Simulation summary

formula & space group & case & theory & remark & result \\
\hline
SmBO$_{3}$ & P-1 & $\mathrm{Eu_{Sm}}$, 2i position, fractional coordinates 0.44, 0.22, 0.81 & r2SCAN with HSE06 band edges & - & unpaired electrons outside 4f shells (charge 0) 6; unpaired electrons outside 4f shells (charge -1) 7; unpaired electrons outside 4f shells (charge -2) 8 \\
CuGaTeSe & Cc & interstitial H, in the growth that favours it most & r2SCAN+rVV10 with HSE06 band edges & further charges may be stable & formation energy with Fermi level in mid gap 2.01 eV \\